DFT results

Task: estimate the r²SCAN+U+rVV10, averaged at 300 K result for RbVBr3 (rubidium vanadium bromide) in P63/mmc.
Answer: ⟨m_h*⟩ 6.53 m0

Task: estimate the r²SCAN+rVV10, averaged at 300 K result for NiAs-type MgS in P63/mmc.
Answer: ⟨m_h*⟩ 1.51 m0

Q: What does a calculation of effective masses (r²SCAN on HSE06's structure, without spin-orbit coupling) give for Rb2ScInO4 (rubidium scandium indium oxide) in P2/m?
A: The ⟨m_h*⟩ is 2.40 m0, the m*_DOS,e is 0.37 m0, the effective electron mass m_n* in the direction of lowest mass is 0.32 m0, the largest principal value of the conduction-band effective mass tensor is 0.49 m0, the splitting between the lowest and next conduction bands at the conduction band minimum is 0.82 eV and the hole density-of-states effective mass is 9.71 m0.

Task: estimate the r²SCAN, averaged at 300 K result for Se5S in P2/c.
Answer: ⟨m_h*⟩ 0.27 m0

Task: estimate the r²SCAN, averaged at 300 K result for double perovskite Pb2MgTeO6 in Fm-3m.
Answer: ⟨m_h*⟩ 1.09 m0

Q: What does r²SCAN+rVV10, averaged at 300 K give for chalcopyrite cadmium germanium diphosphide?
A: The ⟨m_h*⟩ is 0.34 m0.

Q: What does r²SCAN+D4, averaged at 300 K give for WMo2Se6 in P3m1?
A: The ⟨m_h*⟩ is 1.08 m0.

Task: estimate the r²SCAN+D4, averaged at 300 K result for Ga2PSCl in P3m1.
Answer: ⟨m_h*⟩ 0.80 m0

Q: What does r²SCAN+rVV10, averaged at 300 K give for ZrGeTe3Se in P21/m?
A: The ⟨m_h*⟩ is 0.42 m0.

Task: estimate the r²SCAN, averaged at 300 K result for Sr2CoSeO6 in Fm-3m.
Answer: ⟨m_h*⟩ 5.92 m0

Task: estimate the r²SCAN, averaged at 300 K result for Mn2SnS4 (manganese tin sulfide) in Cmmm.
Answer: ⟨m_h*⟩ 0.67 m0

Task: estimate the r²SCAN, averaged at 300 K result for tungsten sulfide selenide in P-6m2.
Answer: ⟨m_h*⟩ 0.75 m0